Calculated properties

hcp-Ru Σ7 (0001) twist GB with Cu at the boundary, on Ru sites, solute coverage 0.75 atoms/nm² by PBEsol + Landauer transport (remark: the same calculation in r2SCAN missed its lab check on pure metals' clean boundaries; may not be converged) => solute-induced increase in specific grain boundary resistance 0.007 fΩ m², area-normalized resistance 0.632 fΩ m², electron reflection coefficient R (mean) 51.4 %, area-normalised Landauer conductance, G/A 0.8139 ×10¹⁵ S/m²
amorphous SiO2 surface with an OH density of 4.1 nm⁻², reaction [CH3O3S]* + HfCl4 → Cl* + [CH3O3S]HfCl3 at a full inhibitor layer of methanesulfonic acid (bound by MeSO3H + OH* → CH3SO3* + H2O; 3.4 per nm²), less one molecule per cell,, 1.45 nm² supercell by r2SCAN+rVV10 (remark: an unconfirmed saddle; one patch of a glass that a learned potential made; the slab has a lower form) => d(Hf–O) of the reacting pair at the TS 2.49 Å, d(Cl–Si) of the reacting pair at the TS 2.80 Å, d(Hf–Cl) of the reacting pair at the TS 2.54 Å, d(O–Si) of the reacting pair at the TS 1.77 Å
gas-phase dissociative ionization e⁻ + ZrMeCl3 → ZrMeCl2 + Cl⁺ + 2 e⁻ by B2GP-PLYP-D3(BJ)//ωB97X-D3(BJ) (remark: not checked against measurements) => thermochemical threshold E_th(0 K) 18.05 eV
aqueous oxidation of the Si-Si bond of Si(GeH3)2(OH)-SiH3 (a cluster model of SiGe) by peracetic acid, 3 addl. explicit H2O, 1 M etchant, alt. path (not lowest found), stepwise oxidation by LC-ωPBE-D3(BJ)/SMD//B3LYP-D4 (remark: this method missed its lab check) => overall free-energy barrier ΔG‡ (25 °C, largest climb from the reactants or any earlier minimum) 106.8 kJ/mol
gas-phase electron-impact dissociative ionization e + VO2F → VOF⁺ + O + 2e by B2GP-PLYP-D3(BJ)//ωB97X-D3(BJ) (remark: not checked against measurements) => thermochemical threshold E_th(0 K) 14.77 eV
amorphous InGaZnO4, O atom (of a hydroxyl; neighbours Zn at 2.00 Å (which has 4 O), In at 2.17 Å (3 O); H at 0.976 Å; 0.98 Å from the defect) at interstitial H (charge -1; as a hydroxyl; nearest metals In at 2.6 Å, Zn at 2.6 Å, Ga at 2.7 Å, Ga at 2.8 Å and In at 3.0 Å) by LAK on r2SCAN geometries (remark: such values missed their lab check; a learned potential made the glass; metals trap two of the electrons, and in HSE06 such forms are almost never as stable as charge +1; includes a lasting rearrangement of the glass) => electric quadrupole coupling constant C_Q of the O-17 nucleus 6.57 MHz, EFG asymmetry parameter η 0.80
a regular Hf-O bond near the interface of amorphous HfO2 on amorphous SiO2, 2.1 Å into the amorphous HfO2 from interface 1, total charge 0, reaction: Hf-O + H2 → Hf-H + H-O by HSE06 + transition-state theory with a kT/h prefactor (remark: one path at one site in one model; not checked against measurements) => log10 of the zero-point-energy-corrected forward reaction frequency in Hz (s⁻¹) at 125 °C -11.4, log10 of the zero-point-energy-corrected forward reaction frequency in Hz (s⁻¹) at 400 °C -1.3, log10 of the ZPE-corrected reverse rate constant in s⁻¹ at 125 °C 10.7, log10 of the ZPE-corrected reverse rate constant in s⁻¹ at 400 °C 11.8
a free-standing (112) film of 8 cation layers cut from tetragonal (P42/nmc) Hf0.5Zr0.5O2, indexed on a 3.6 × 3.6 × 5.2 Å cell, Hf and Zr in alternate planes, with 1 × (O added as a peroxide) on each face per 37 Å² cell by r2SCAN+rVV10 (remark: not checked against measurements; the k-mesh can miss a band edge) => electron affinity from the bulk CBM, averaged over both surfaces 2.78 eV
amorphous HfO2 surface with an OH density of 6.7 nm⁻², reaction Hf(NMe2)4 → HfC8H24N4(H)* (in which the surface's O-H bond parts, with what it took from the surface in brackets; Hf(NMe2)4 = tetrakis(dimethylamido)hafnium) at a full inhibitor layer of trichloro(propyl)silane (bound by Si(nPr)Cl3 + H* → SiC3H7Cl2* + HCl; 2.5 per nm²), less one molecule per cell,, at a gas pressure of 10 Pa, in a 1.19 nm² simulation cell by transition-state theory on r2SCAN+rVV10 (remark: not checked against measurements; a product has no bond to the surface, and might desorb; one patch of a glass that a learned potential made; the product can fall back, so it assumes a further step that takes 1 s; with estimated vibrations) => common logarithm of the net per-site reaction rate in s⁻¹ at 150 °C, competition from other reactions ignored -10.6, common logarithm of the net per-site reaction rate in s⁻¹ at 250 °C, competition from other reactions ignored -12.6, common logarithm of the net per-site reaction rate in s⁻¹ at 350 °C, competition from other reactions ignored -13.9
gas-phase dissociation TaPhF4 → TaPhF3 + F by B2GP-PLYP-D3(BJ)//ωB97X-D3(BJ) (remark: not checked against measurements) => bond strength (BDE, 0 K) 6.21 eV
amorphous Al2O3 with 7.2 OH per nm², reaction O-H* + AlMe3 → O-AlMe2* + CH4 (AlMe3 = trimethylaluminium) at a full inhibitor layer of (dimethylamino)trimethylsilane (bound by SiMe3(NMe2) + H* → SiC3H9* + C2H7N; 2.7 per nm²), 1.11 nm² cell, gas at 10 Pa by transition-state theory on r2SCAN+rVV10 (remark: not checked against measurements; one patch of a glass that a learned potential made; the slab has a lower form; with estimated vibrations) => common logarithm of the net per-site reaction rate in s⁻¹ at 150 °C, competition from other reactions ignored 1.6, common logarithm of the net per-site reaction rate in s⁻¹ at 250 °C, competition from other reactions ignored 0.9, common logarithm of the net per-site reaction rate in s⁻¹ at 350 °C, competition from other reactions ignored 0.4
Sc-substituted polar orthorhombic Hf0.5Zr0.5O2 with Sc on 6.25% of cation sites and 1.56% of the O sites vacant to compensate it, epitaxial constraint: polar phase (111), biaxial strain +1%, orientation of lowest energy for this phase, 1 SQS, Hf15Zr15Sc2O63 by PBEsol (remark: not checked against measurements) => theoretical band-gap energy (counting any defect levels) 3.51 eV
Ga2O3 in the amorphous state, O atom (bonded to 3 Ga; 3.25 Å from the defect) at an O vacancy (charge 0; the missing O was bonded to 3 Ga; nearest metals Ga at 1.7 Å, Ga at 1.9 Å, Ga at 3.1 Å, Ga at 3.2 Å and Ga at 3.7 Å) by r2SCAN (remark: not checked against measurements; a learned potential made the glass; includes a lasting rearrangement of the glass; with the core hole its sign may differ) => ΔE_B(O 1s, initial state) with respect to the pristine-film O average 0.19 eV, initial-state oxygen 1s core-electron binding energy minus that of the same atom without the defect -0.02 eV
amorphous In-Ga-Zn oxide (In:Ga:Zn = 1:1:2), H atom (neighbours Zn at 1.80 Å (which has 3 O), Zn at 1.83 Å (4 O); nearest O at 2.32 and 2.42 Å) with the most spin in its sphere at interstitial H (charge 0; as H on metal; nearest metals Zn at 1.8 Å, Zn at 1.8 Å, Ga at 2.5 Å, Zn at 2.9 Å and Zn at 3.0 Å) by r2SCAN (remark: a learned potential made the glass; the structure isn't a minimum in HSE06; this form is never the stable one in HSE06) => isotropic hyperfine constant A_iso of ¹H 775 MHz, ¹H A-tensor principal value (smallest by absolute value) 773 MHz, second-strongest principal hyperfine coupling to the hydrogen-1 nucleus 774 MHz, largest-magnitude principal value of the ¹H hyperfine tensor 778 MHz
monoclinic ZrO2 (space group P21/c, no. 14), nitrogen in an interstitial position (N_i), charge 0, spin 1/2, about C1 symmetry, nucleus: O with 4 Zr at 2.17 to 2.29 Å, 2.77 Å from the atom with the most spin by PBEsol on HSE06 geometries (remark: this charge is never the stable one) => a_iso(¹⁷O) -13.3 MHz, anisotropic part b of the ¹⁷O hyperfine interaction (A∥ = a_iso + 2b) -5.47 MHz, ¹⁷O quadrupole coupling constant -0.81 MHz, Voronoi spin population of the atom 0.036 electrons
tetragonal ZrO2 (P42/nmc) whose cation sites are 6.25% Al and 6.25% Gd and whose O sites are 3.12% vacant for charge compensation, cell and ions relaxed to zero stress, single Zr28Al2Gd2O62 SQS cell by LDA (remark: not checked against measurements) => mean high-frequency relative permittivity 5.37
diamond-cubic Ge, gold in an interstitial position (Au_i) by DD-RSH-CAM => closest gold–germanium distance, charge state +1 2.52 Å
LiNbO3 (space group R3c, no. 161), LiNbO3-type, (01-12)[0-111] shear, other stress components relaxed by r2SCAN => frequency of the softest non-translational phonon mode in a small supercell under 15.8% shear strain (negative values denote imaginary modes) 3.47 THz
dissociative electron attachment to gas-phase MoHF4 yielding MoF4⁻ + H by PBE0-D3(BJ)//ωB97X-D3(BJ) (remark: not checked against measurements) => thermochemical threshold E_th(0 K) -0.66 eV
bare W(100), one impact of a neutral 8 eV He atom, incident along the normal, on a line that passes 1.45 Å from W at the top and 1.35 Å from W 1.5 Å below the top, slab at 0 K, depths below the host's highest atom, negative above it by r2SCAN molecular dynamics (remark: one trajectory, not a mean) => projectile d_NN (t = 0.7 fs) 3.49 Å, projectile d_NN (t = 4 fs) 2.91 Å, projectile d_NN (t = 7.3 fs) 2.37 Å, projectile d_NN (t = 10.8 fs) 1.90 Å, projectile d_NN (t = 14.5 fs) 1.58 Å, projectile d_NN (t = 15.3 fs) 1.56 Å
elementary step CH3C(O)CHC(CH2)O* + O* → CH2C(O)CHC(CH2)O* + OH* on Mo(321) by RPBE//rev-vdW-DF2 (remark: not checked against measurements) => energy of reaction with all species adsorbed separately 0.47 eV
fcc Pt, substitutional scandium (ScPt) by PBEsol (remark: this method missed its lab check) => relaxation volume ΔV_rel 1.8 Å³, formation energy sensitivity to equibiaxial tensile strain in the (111) plane, ∂E_form/∂ε -26 meV/%, strain derivative of the defect formation energy under uniaxial tension along [100] -6 meV/%
reaction HCl* → Cl* + H* on Si-terminated tetragonal MoSi2(112) precovered with 3.2 Cl per nm², surface cell area 1.24 nm² by rev-vdW-DF2 (remark: not checked against measurements) => energy of reaction with all species adsorbed separately -1.14 eV
gaseous AlMe2(NHMe)⁻, doublet, anion of: dimethyl(methylamido)aluminium by ωB97X-D3(BJ) (remark: the ion is at best metastable) => Hirshfeld charge on Al 0.05 e, Hirshfeld charge per methyl ligand -0.34 e, Hirshfeld charge on the methylamido ligand -0.36 e, Hirshfeld spin population on the Al atom 0.73, Hirshfeld spin population per CH3 ligand 0.09, Hirshfeld spin population on the methylamido ligand 0.09